Simulation summary

Q: What does r2SCAN on HSE06 geometries give for the $\mathrm{Si_{Al}}$-$\mathrm{Zr_{Al}}$ complex in AlN (charge +1, spin 1/2, about C1 symmetry, nucleus: N with 1 Si at 1.73 Å, 2 Al at 1.91 to 1.92 Å and 1 Zr at 2.16 Å, 2.16 Å from the atom with the most spin)?
A: The ¹⁴N NQCC is -1.07 MHz and the spin density integrated over the atom's Voronoi cell is 0.051 electrons.